Simulation summary

ordered GeS0.25Se0.5Te0.25 (#6), (001) biaxial strain, ε = -0.5% | rev-vdW-DF2 | unit-cell parameter a: 4.428 Å | b: 3.900 Å | lattice parameter c: 11.09 Å | density ρ: 5.272 g/cm^3 | average distance from each atom to its closest neighbor: 2.559 Å | shortest Ge nearest-neighbour distance: 2.412 Å
ordered Mg0.25Cd0.25Zn0.5O (#6), shear strain of +1.5% between the [100] and [010] directions | WC | average electron effective mass: 0.16 m_0